Simulation summary

When an As$_{Zn}$ center in ordered Mg$_{0.25}$Zn$_{0.75}$Se [P$\bar{4}$3m] (ordered alloy) is calculated with HSE06 hybrid DFT (remark: a charge may not be stable), the highest stable charge is 2 e.

When Pb on Be's site in wurtzite BeO [P63mc] is calculated with DD-RSH-CAM (remark: a further charge may be stable), the highest stable charge is 2 e and the lowest stable charge is -4 e.

We ran r²SCAN with HSE06 band edges on an Ag$_{Hf}$ center in HfO$_{2}$ [P4$_{2}$/nmc] (remark: a further charge may be stable) and found that its highest stable charge is 1 e and its lowest stable charge is -4 e.

When Pb on Zr's site in monoclinic ZrO2 [P21/c] is calculated with HSE06 hybrid DFT (remark: a further charge may be stable), the highest stable charge is 0.00 e and the lowest stable charge is -2 e.